Calculated properties

| formula | system | functional | remark | E(+2/+1) − E_v, orthorhombic HfO2 [eV] | E(+1/0) − E_v, orthorhombic HfO2 [eV] | E(0/-1) − E_v, orthorhombic HfO2 [eV] | E(-1/-2) − E_v, orthorhombic HfO2 [eV] |
|---|---|---|---|---|---|---|---|
| O vacancy close to the o-HfO2(100)/a-SiO2 heterointerface | 5.8 Å into the orthorhombic HfO2 from interface 1, at a site bonded to 3 Hf | r²SCAN | one site in one model; the same calculation in HSE06 missed its lab check | 2.87 | 3.36 | 4.45 | 4.52 |